First-principles data

Compound  Space group  System  Method  Remark  Result
SnZrS2Se2  -  freestanding sheet  GGA-PBEsol  -  highest phonon frequency at q = 0 for the cell used in the calculation 315.1 cm-1
Al5BP6  #157  -  GGA-PBE  -  highest phonon frequency at q = 0 for the cell used in the calculation 612.8 cm-1; formation energy referenced to the P63mc phases of BP and AlP 79.15 meV per atom
MgHg3S3O  #156  -  GGA-PBEsol  -  highest phonon frequency at q = 0 for the cell used in the calculation 556.0 cm-1; formation energy referenced to the P3m1 phases of MgHg3O4 and MgHg3S4 12.84 meV per atom
Si2SnGe  P-4m2  -  PET-OMat-S (machine-learned potential)  -  highest phonon frequency at q = 0 for the cell used in the calculation 366.0 cm-1; formation energy referenced to the F-43m phases of SiSn and SiGe 32.02 meV per atom
hcp aluminium  #194  -  MEAM (force field)  -  highest phonon frequency at q = 0 for the cell used in the calculation 304.7 cm-1
AlSb  F-43m  -  r²SCAN  -  highest phonon frequency at q = 0 for the cell used in the calculation 343.2 cm-1
SnGeSi2O8  #143  -  SevenNet-l3i5 (machine-learned potential)  -  highest phonon frequency at q = 0 for the cell used in the calculation 1140 cm-1
MgPbHfTiO6  #160  -  GGA-PBE  -  highest phonon frequency at q = 0 for the cell used in the calculation 815.0 cm-1; harmonic mean of the directional hole effective masses 1.709 m_0
HfGeSi2O8  C222  -  SevenNet-l3i5 (machine-learned potential)  -  highest phonon frequency at q = 0 for the cell used in the calculation 893.5 cm-1
aluminum orthoniobate  #36  -  MACE-MPA-0 (machine-learned potential)  -  highest phonon frequency at q = 0 for the cell used in the calculation 954.4 cm-1
HfZrSi2Se2  #99  -  PET-OMAD-S (machine-learned potential)  doubtful: it relaxed to a cell whose proportions differ from the given one's by over 8%  highest phonon frequency at q = 0 for the cell used in the calculation 358.7 cm-1
rock-salt titanium(III) nitride  -  -  SevenNet-0 (machine-learned potential)  -  highest phonon frequency at q = 0 for the cell used in the calculation 491.7 cm-1
Ga6TeSe2S3  -  freestanding sheet  GGA-PBEsol  -  highest phonon frequency at q = 0 for the cell used in the calculation 336.2 cm-1
TiSi2O6  #5  -  GGA-PBEsol  -  highest phonon frequency at q = 0 for the cell used in the calculation 1093 cm-1; formation energy referenced to the P3221 phases of SiO2 and TiO2 5.734 meV per atom
SnSiO4  #65  -  r²SCAN  -  highest phonon frequency at q = 0 for the cell used in the calculation 858.3 cm-1
SiGe7  #215  -  Tersoff (force field)  -  highest phonon frequency at q = 0 for the cell used in the calculation 411.3 cm-1; ΔE_mix vs. Fd-3m Ge and Fd-3m Si 3.595 meV per atom
Si3C5  #215  -  GGA-PBE  -  highest phonon frequency at q = 0 for the cell used in the calculation 882.2 cm-1; ΔE_mix vs. Fd-3m C and Fd-3m Si 150.0 meV per atom
ZnCd2Hg3S3Te3  #8  -  r²SCAN  -  highest phonon frequency at q = 0 for the cell used in the calculation 283.8 cm-1; formation energy referenced to the R3m phases of CdHgSTe and ZnHgSTe 0.049 meV per atom
Si5Ge3  #215  -  WC  -  highest phonon frequency at q = 0 for the cell used in the calculation 470.8 cm-1; ΔE_mix vs. Fd-3m Ge and Fd-3m Si 15.81 meV per atom
chalcopyrite copper aluminum selenide  #122  -  LDA  -  highest phonon frequency at q = 0 for the cell used in the calculation 366.6 cm-1
intermetallic Ta6SnPb  #200  -  GGA-PBEsol  -  highest phonon frequency at q = 0 for the cell used in the calculation 184.7 cm-1
xenotime-type scandium orthoarsenate  -  -  GGA-PBEsol  -  highest phonon frequency at q = 0 for the cell used in the calculation 884.2 cm-1
perovskite potassium bismuthate  -  -  SevenNet-l3i5 (machine-learned potential)  -  highest phonon frequency at q = 0 for the cell used in the calculation 596.7 cm-1
ilmenite cadmium metastannate  #148  -  GGA-PBEsol  -  highest phonon frequency at q = 0 for the cell used in the calculation 595.9 cm-1